DFT results

## RbNb3Se3(100) (space group #11)
r2SCAN meta-GGA results
electron work function: 3.21 eV

## orthorhombic CaVO3(120) (space group #62)
r2SCAN meta-GGA results
electron work function: 4.13 eV

## Hf2Ni (space group Fd-3m), (100) surface, no spin
r2SCAN meta-GGA results
electron work function: 3.70 eV

## Ti2RuRh(110) (space group #225)
GGA-PBEsol results
electron work function: 4.50 eV

## monoclinic nickel diphosphide(100) (space group #15), no spin
r2SCAN meta-GGA results
electron work function: 5.02 eV

## Ta5Mo4B2 (space group Cmmm), (101) surface
r2SCAN meta-GGA results
electron work function: 4.61 eV

## VMo2(10-11) (space group #164)
r2SCAN meta-GGA results
electron work function: 3.49 eV

## TiTa2Re2(105) (space group #139)
GGA-PBEsol results
electron work function: 4.83 eV

## MoTc2C2(10-10) (space group #194)
r2SCAN meta-GGA results
electron work function: 4.78 eV

## Nb6RhAl(110) (space group #200)
r2SCAN meta-GGA results
electron work function: 3.99 eV

## V2Cr2SiB6(131) (space group #65), no spin
r2SCAN meta-GGA results
electron work function: 4.72 eV

## Sm4TaN5(110) (space group #12)
r2SCAN meta-GGA results
electron work function: 2.54 eV

## InGa(100) (space group #123)
GGA-PBEsol results
electron work function: 4.08 eV

## platinum diphosphide(01-12) (space group #166)
r2SCAN+D4 results
electron work function: 5.26 eV

## Sc2Cd2O (space group P-3m1), (01-12) surface
r2SCAN+rVV10 results
electron work function: 3.51 eV

## SrAg4Au(11-20) (space group #187)
r2SCAN meta-GGA results
electron work function: 3.78 eV